At the HSE06 on r2SCAN geometries level, the metal with the most spin at an O vacancy (charge +1) in amorphous In-Ga-Zn oxide (In:Ga:Zn = 2:3:1) (remark: not checked against measurements; a learned potential made the glass; this method's Ga and In couplings were 30 to 70% too small in two measured radicals; the isotropic part lacks core polarization; such forms are almost never the stable ones; some sites may ionize in a larger cell) shows an isotropic ⁶⁹Ga hyperfine coupling (highest of 16 sites where that is Ga) of 2811 MHz and a scatter (1σ) of the isotropic ⁶⁹Ga hyperfine coupling (over 16 sites where that is Ga) of 660 MHz.

According to LAK on r2SCAN geometries, a Ga atom (neighbours O at 1.84, 1.84, 1.85 and 1.85 Å; nearest metal Ga at 2.88 Å; 5.58 Å from the defect) at an O vacancy (charge +1; the missing O was bonded to 1 In, 1 Ga and 2 Zn; nearest metals Zn at 2.1 Å, Ga at 2.2 Å, In at 2.4 Å, Zn at 2.9 Å and Zn at 2.9 Å) in a-InGaZnO4 at a low density of 4.75 g/cm³ (remark: not checked against measurements; a learned potential made the glass; the isotropic part lacks core polarization; this form is never the stable one in HSE06) has an isotropic ⁶⁹Ga hyperfine interaction A_iso of 72.7 MHz, a principal hyperfine parameter A_ii(⁶⁹Ga), smallest by absolute value of 69.4 MHz, an intermediate-magnitude principal component of the gallium-69 hyperfine interaction of 69.5 MHz and a principal value of A(⁶⁹Ga) with the largest magnitude of 79.3 MHz.

According to LAK on r2SCAN geometries, a Ga atom (neighbours O at 1.82, 1.84, 1.85 and 1.88 Å; nearest metal Ga at 3.05 Å; 4.55 Å from the defect) at an O vacancy (charge +1; the missing O was bonded to 2 Ga and 1 Zn; nearest metals Ga at 1.5 Å, Zn at 2.3 Å, Ga at 2.4 Å, Ga at 3.0 Å and Zn at 3.5 Å) in amorphous oxide of Ga and Zn in the atomic ratio 5:1 (remark: not checked against measurements; a learned potential made the glass; the isotropic part lacks core polarization; this form is never the stable one in HSE06) has an isotropic ⁶⁹Ga hyperfine interaction A_iso of 60.7 MHz, a principal hyperfine parameter A_ii(⁶⁹Ga), smallest by absolute value of 57.0 MHz, an intermediate-magnitude principal component of the gallium-69 hyperfine interaction of 57.6 MHz and a principal value of A(⁶⁹Ga) with the largest magnitude of 67.5 MHz.

According to HSE06 on r2SCAN geometries, a Ga atom (neighbours O at 1.81, 1.85, 1.90 and 1.92 Å; nearest metal Ga at 2.73 Å; 4.51 Å from the defect) at an O vacancy (charge +1; the missing O was bonded to 1 In and 2 Ga; nearest metals In at 1.7 Å, Ga at 2.0 Å, Ga at 2.0 Å, Ga at 3.6 Å and Ga at 3.8 Å) in amorphous InGaZnO_x (In/Ga/Zn molar ratio 1/2/1) (remark: not checked against measurements; a learned potential made the glass; this method's Ga and In couplings were 30 to 70% too small in two measured radicals; the isotropic part lacks core polarization; this form is never the stable one in HSE06) has an isotropic ⁶⁹Ga hyperfine interaction A_iso of 39.4 MHz, a principal hyperfine parameter A_ii(⁶⁹Ga), smallest by absolute value of 37.8 MHz, an intermediate-magnitude principal component of the gallium-69 hyperfine interaction of 38.0 MHz and a principal value of A(⁶⁹Ga) with the largest magnitude of 42.5 MHz.

According to LAK on r2SCAN geometries, a Ga atom (neighbours O at 1.82, 1.85 and 1.86 Å; nearest metal Ga at 3.04 Å; 1.83 Å from the defect) with the most spin in its sphere at an O vacancy holding one H (charge 0; as H on metal; the missing O was bonded to 1 Ga and 3 Zn; nearest metals Zn at 1.4 Å, Ga at 1.8 Å, Ga at 3.2 Å, Zn at 3.4 Å and Ga at 3.6 Å) in amorphous InGaZnO_x (In/Ga/Zn molar ratio 1/3/2) (remark: not checked against measurements; a learned potential made the glass; the isotropic part lacks core polarization; this form is never the stable one in HSE06) has an isotropic ⁶⁹Ga hyperfine interaction A_iso of 1587 MHz, a principal hyperfine parameter A_ii(⁶⁹Ga), smallest by absolute value of 1516 MHz, an intermediate-magnitude principal component of the gallium-69 hyperfine interaction of 1520 MHz and a principal value of A(⁶⁹Ga) with the largest magnitude of 1725 MHz.

According to LAK on r2SCAN geometries, a Ga atom (neighbours O at 1.86, 1.88 and 1.89 Å; nearest metal Zn at 2.90 Å; 4.66 Å from the defect) with the most spin in its sphere at an O vacancy holding one H (charge 0; as H on metal; the missing O was bonded to 1 In and 3 Ga; nearest metals Ga at 1.8 Å, Ga at 2.0 Å, Ga at 2.4 Å, In at 2.5 Å and Ga at 3.3 Å) in amorphous In-Ga-Zn oxide (In:Ga:Zn = 1:4:1) (remark: not checked against measurements; a learned potential made the glass; the isotropic part lacks core polarization; this form is never the stable one in HSE06) has an isotropic ⁶⁹Ga hyperfine interaction A_iso of 2452 MHz, a principal hyperfine parameter A_ii(⁶⁹Ga), smallest by absolute value of 2374 MHz, an intermediate-magnitude principal component of the gallium-69 hyperfine interaction of 2376 MHz and a principal value of A(⁶⁹Ga) with the largest magnitude of 2606 MHz.

At the r²SCAN level, a Ga atom (neighbours O at 1.87, 1.92 and 1.94 Å; nearest metal Ga at 2.88 Å; 1.91 Å from the defect) with the most spin in its sphere at an O vacancy (charge +1; the missing O was bonded to 2 Ga; nearest metals Ga at 1.7 Å, Ga at 1.9 Å, Ga at 3.0 Å, Ga at 3.5 Å and Ga at 3.6 Å) in amorphous Ga2O3 (remark: not checked against measurements; a learned potential made the glass; this method's Ga and In couplings were 30 to 70% too small in two measured radicals; the isotropic part lacks core polarization; this form is never the stable one in HSE06) shows an isotropic ⁶⁹Ga hyperfine interaction A_iso of 2947 MHz, a principal hyperfine parameter A_ii(⁶⁹Ga), smallest by absolute value of 2874 MHz, an intermediate-magnitude principal component of the gallium-69 hyperfine interaction of 2875 MHz and a principal value of A(⁶⁹Ga) with the largest magnitude of 3093 MHz.

At the r²SCAN level, a Ga atom (neighbours O at 1.82, 1.85, 1.85 and 1.87 Å; nearest metal Ga at 3.03 Å; 2.55 Å from the defect) at interstitial H (charge 0; as H on metal; nearest metals Zn at 1.7 Å, Ga at 1.9 Å, Ga at 2.6 Å, Zn at 2.8 Å and Ga at 3.4 Å) in amorphous oxide of Ga and Zn in the atomic ratio 2:1 (remark: a learned potential made the glass; the structure isn't a minimum in HSE06; this method's Ga and In couplings were 30 to 70% too small in two measured radicals; the isotropic part lacks core polarization; this form is never the stable one in HSE06) shows an isotropic ⁶⁹Ga hyperfine interaction A_iso of -28.4 MHz, a principal hyperfine parameter A_ii(⁶⁹Ga), smallest by absolute value of -27.7 MHz, an intermediate-magnitude principal component of the gallium-69 hyperfine interaction of -28.5 MHz and a principal value of A(⁶⁹Ga) with the largest magnitude of -28.9 MHz.